DFT (r2SCAN) predicts that CuMgInTe3 [P-4, tetragonal] (elements: metals) has an energy of the cheapest swap of two unlike atoms of 0.22 eV.

r²SCAN+rVV10 predicts that BiTa3O9 [P21/m] has a formation energy of -2.82 eV/atom.

the study of doping limits (r²SCAN, against HSE06's band edges) gives Ba2ThS4 [Pbam, orthorhombic] a n-type doping limit below the conduction-band bottom of -0.19 eV, a p-type doping limit above the valence-band top of 1.01 eV and a higher doping limit of 1.01 eV.

a fit to the RPA's screening (on r²SCAN's bands) predicts that chalcopyrite MgSnP2 has an inverse range of the screening of 1.16 Å⁻¹.

r²SCAN+U gives Na12Co4(TeO4)(CO3)4(PO4)3 [P1, triclinic] a formation energy of -1.98 eV/atom.

the study of adsorption in BEEF-vdW (on RPBE's structures) predicts that the Mg7In2(1 1 -3) surface [C2/m, monoclinic] (slab: large) has a spread of the adsorption energy of Cl over BEEF-vdW's ensemble of 0.28 eV, a spread of the adsorption energy of OH over BEEF-vdW's ensemble of 0.38 eV and a spread of the adsorption energy of Cl less that of OH over BEEF-vdW's ensemble of 0.14 eV.

r²SCAN+rVV10 predicts that Sc5S7 [C2/m, monoclinic] has a density of 3.25 g/cm³, an energy above competing phases of 40 meV/atom, a cohesive energy of 5.73 eV/atom and a states at Fermi level of 0.17 per eV per atom.

r²SCAN+U gives Rb2ZrV2O8 [P-3, trigonal] a net magnetic moment of 0.00 μB/atom.

DFT (r2SCAN) gives Ti15NbN16 [Im-3m, cubic] a density of 5.62 g/cm³, an energy above competing phases of 13 meV/atom, a cohesive energy of 6.68 eV/atom and a states at Fermi level of 0.35 per eV per atom.

r²SCAN+rVV10 gives the (001) surface of GdInBr6 [C2] an ionization energy of 7.66 eV.

DFT (r2SCAN) predicts that Sr7Co6O19 [P2/c] has a formation energy of -2.09 eV/atom.

DFT (r2SCAN) predicts that CuPdS2 [P42/mmc, tetragonal] has a formation energy of -0.35 eV/atom.

DFT (r2SCAN) gives the (010) surface of Zr3Bi2Te [Cmcm] an adsorption energy of whole H2O in r2SCAN of -1.33 eV.

DFT (r2SCAN) predicts that Zn2Al2S5 [C2, monoclinic] has an electronic permittivity by r2SCAN of 4.89.

DFT (r2SCAN) predicts that LaPd2Ga [Pna21, orthorhombic] has a net magnetic moment of 0.00 μB/atom.

DFT (r2SCAN) predicts that CsHf2Sb3O12 [R-3c, rhombohedral] has a density of 5.31 g/cm³, an energy above competing phases of 160 meV/atom and a cohesive energy of 5.24 eV/atom.

r²SCAN+U gives Zn4Cr3Sb(P2O7)4 [P1, triclinic] a bulk modulus of 77 GPa.

r²SCAN+rVV10 predicts that HgCd3S4 [P-43m, cubic] (remark: no self-trapped carrier was found) has a hole self-trapping energy of 0.00 eV.

r²SCAN+rVV10 gives the (111) surface of ZrB12 [Fm-3m] a surface energy of 3.26 J/m2.

RPBE predicts that the BaAu2(10-11) surface [P6/mmm, hexagonal] has an adsorption energy of NH2 by RPBE of 0.15 eV.

hybrid DFT (HSE06) gives wakefieldite (yttrium orthovanadate) a complexity factor of the electrons in HSE06 of 1, an electron mass in HSE06, in the lightest direction of 0.94 mₑ, an electron mass in HSE06, in the heaviest direction of 1.31 mₑ, a least vertical distance from the electrons' band to the next, near its edge, in HSE06 of 0.73 eV, an assured complexity factor of the electrons in HSE06 of 1 and an assured density-of-states mass of the electrons in HSE06 of 1.14 mₑ.

DFT (r2SCAN) gives SmNbSi [P4/nmm] a formation energy of -0.68 eV/atom.

DFT (PBEsol) predicts that the Ti3GaC(3 1 0) surface [Pm-3m, cubic] has a surface energy of 2.49 J/m2.

hybrid DFT (HSE06) predicts that Lu8Y7GaO16(O2)8 [Cm, monoclinic] has a computed band gap with spin-orbit coupling of 5.32 eV.

DFT (r2SCAN) gives the (010) surface of Gd2Pt [Pnma] a surface energy of 0.96 J/m2.

DFT (r2SCAN) predicts that ZrGa [Cmcm, orthorhombic] has a formation energy of -0.72 eV/atom.

DFT (r2SCAN) predicts that Ti3Ta2C4 [C2/m, monoclinic] has a volume of 11.7 Å³/atom.

r²SCAN+rVV10 gives ZrV2Se4 [Cm, monoclinic] a computed least direct gap of 0.51 eV.

DFT (r2SCAN) predicts that Heusler Ni2NbGa [Fm-3m] has a density of 8.90 g/cm³, an energy above competing phases of 40 meV/atom, a cohesive energy of 5.00 eV/atom and a states at Fermi level of 0.52 per eV per atom.

hybrid DFT (HSE06) gives aluminium sulfide [R-3m, rhombohedral] a computed least direct gap of 2.71 eV. As measured, Al2S3 (P61) has a band gap of 4.1 eV.

DFT (r2SCAN) predicts that the MgTi3N4(2 0 1) surface [Cmmm, orthorhombic] has an adsorption energy of whole H2 in r2SCAN of -0.07 eV.

r²SCAN+rVV10 gives ilmenite TiSnO3 a formation energy of -2.60 eV/atom.